DFT results

Crystal  Symmetry  Theory  Remark  Mixing enthalpy with respect to Pnma CsPbI$_{3}$ and Pnma RbPbI$_{3}$ [meV/atom]
monoclinic ordered Cs$_{0.25}$Rb$_{0.75}$PbI$_{3}$  Pm, No. 6  HSE  doubtful: it includes the strain energy of another functional's geometry  0.021